{"compound": "Nb14B13S", "space_group": "C2", "method": "r²SCAN+SOC", "density of states within about 0.4 eV of the Fermi level [states/eV per atom]": 0.305}
{"compound": "FeCrCoO4", "space_group": "Imma", "system": "nickel at the iron position (Ni_Fe), 1 of 4 replaced", "method": "r²SCAN+rVV10", "remark": "not the ground state", "density of states within about 0.4 eV of the Fermi level [states/eV per atom]": 0.387, "spin polarisation near the Fermi level [%]": 8.98, "net spin moment of the cell [μB]": 40.34, "largest spin moment on one atom [μB]": 3.871}
{"compound": "V2NiS4", "space_group": "P-1", "method": "HISS", "density of states within about 0.4 eV of the Fermi level [states/eV per atom]": 0.173}
{"compound": "BaSi6", "space_group": "Cmcm", "system": "gallium at the silicon position (Ga_Si) (site 2 of 3), 1 of 36 replaced", "method": "HISS+SOC", "density of states within about 0.4 eV of the Fermi level [states/eV per atom]": 0.218}